{"formula": "SrCuGe", "sg": "P4/nmm, no. 129", "case": "neutral Ge_i defect, 24-atom cell, μi = μi(pure element)", "xc": "PET-OMat-S (machine-learned potential)", "defect formation enthalpy ΔHf [eV]": 1.14}